Calculated properties

Formula; System; Theory; Remark; Result
aqueous-phase water attack on the phosphosilicate glass (PSG) model cluster Si(OH)3-OPO(OH)2 with rupture of the Si–O bond; 3 further explicit waters, in pure water, associative path; r2SCAN-D4/SMD//B3LYP-D4; this method missed its lab check; "Gibbs free energy of the reactant complex relative to the separated reactants at 25 °C -28.3 kJ/mol; ΔG of the first intermediate (adduct) vs. separated reactants at 25 °C 9.3 kJ/mol; relative free energy of the second transition structure (H transfer) at 25 °C, with the sum of the isolated reactants set to zero 15.5 kJ/mol; second-intermediate free energy referenced to the free reactants (adduct, 25 °C) 7.2 kJ/mol; free energy at 25 °C of the third activated complex (cleavage of the Si-O bond) with the separated reactants taken as zero 10.1 kJ/mol; ΔG_PC relative to isolated reactants (T = 25 °C) -28.5 kJ/mol"
the aqueous oxidation of the Si-Si bond of SiH3-SiH3 (a cluster model of silicon) by H2SO5; 3 further explicit waters, etchant at 1 mol/L, its parts already together, one-step oxidation; r2SCAN-D4/SMD//B3LYP-D4; this method missed its lab check; "Gibbs free energy of the reactant complex relative to the separated reactants at 25 °C 28.2 kJ/mol; Gibbs energy of the transition state relative to the separated reactants (2 Si-O bonds form, Si-Si breaks, O-O breaks and 2 H transfers, 25 °C) 82.9 kJ/mol; ΔG_PC relative to isolated reactants (T = 25 °C) -461.5 kJ/mol"